Simulation summary

| compound | case | theory | remark | result |
|---|---|---|---|---|
| elementary step CH₃OH* → CH₃* + OH* over Rh(111) in the presence of 3.0 preadsorbed CH₂CHCH₂ species per nm² | A = 1.01 nm² | r2SCAN+rVV10//rev-vdW-DF2 | the same calculation in rev-vdW-DF2 missed its lab check on clean surfaces' barriers; a lower path, on which other bonds change too, may exist; the slab's lower magnetic state isn't used | activation barrier relative to the adsorbed reactant 1.98 eV; reverse reaction barrier with respect to separately adsorbed products 2.34 eV; TS energy vs. gas-phase reactant 1.40 eV |
| bond-breaking step BH₃* → BH₂* + H* on boron-precovered iridium (111), 21.3 B nm⁻² | A = 1.03 nm² | RPBE//rev-vdW-DF2 | the surface itself rearranges; the layer rearranges into a higher form than its reference, and a lower one may exist; the search may have missed a lower arrangement of the layer | activation barrier relative to the adsorbed reactant 0.29 eV; reverse reaction barrier with respect to separately adsorbed products 1.30 eV; TS energy vs. gas-phase reactant -1.59 eV |
| O₂* → 2O* step on Ru(10-15) precovered with N,N'-dimethylacetamidinate (Me-amd) at 2.4 per nm² | 1.69 nm² cell, Me-amd: N,N'-dimethylacetamidinate | r2SCAN+rVV10//rev-vdW-DF2 | the same calculation in rev-vdW-DF2 missed its lab check on clean surfaces' barriers; an adsorbed state may be short-lived; it may split as it lands | activation barrier relative to the adsorbed reactant 0.03 eV |
| NH₃* → NH₂* + H* on Mo(110) precovered with 3.6 PF₃/nm² | A = 1.12 nm² | rev-vdW-DF2 | this method missed its lab check on clean surfaces' barriers | activation barrier relative to the adsorbed reactant 0.86 eV; reverse reaction barrier with respect to separately adsorbed products 1.50 eV; ΔΔE_TS (covered − clean, each vs. gas phase) -0.25 eV |
| the reaction Al(C2H5)(EtCp)* → Al(C2H5)* + (EtCp)* on Al-terminated Ni2Al3(10-11) | - | r2SCAN+rVV10//rev-vdW-DF2 | the same calculation in rev-vdW-DF2 missed its lab check; an adsorbate's ring lies on the surface, and has nearly left its metal; the saddle has no imaginary mode on a rigid slab; the barrier may be too low, as DFT didn't follow the whole path | activation barrier relative to the adsorbed reactant 0.05 eV |
| elementary step AlH₂F* + * → AlHF* + H* on NiAl(100) with Al termination | - | RPBE//rev-vdW-DF2 | - | activation barrier relative to the adsorbed reactant 0.39 eV; TS energy vs. gas-phase reactant -1.80 eV |